DFT results

| Compound | Symmetry | System | Functional | Remark | Result |
|---|---|---|---|---|---|
| NiRuSi2 | P4/mmm, No. 123 | - | PBEsol | - | density of states within about 0.2 eV of the Fermi energy 0.338 states/eV per atom; ⟨vF⟩ 4.779 10⁵ m/s; Voigt–Reuss–Hill shear modulus 81.20 GPa; isotropic Young's modulus in the Voigt–Reuss–Hill (VRH) scheme 218.8 GPa; C11 352.9 GPa; C12 176.9 GPa |
| InGaSe2 | P4/mmm | (110) surface, 11.5 Å film | PBE | - | density of states within about 0.2 eV of the Fermi energy 0.401 states/eV per atom |
| PtSnSe4 | P2/m, No. 10 | - | WC | doubtful | density of states within about 0.2 eV of the Fermi energy 0.093 states/eV per atom |
| alpha-Hf | - | - | PBE | - | density of states within about 0.2 eV of the Fermi energy 0.781 states/eV per atom; ⟨vF⟩ 4.009 10⁵ m/s |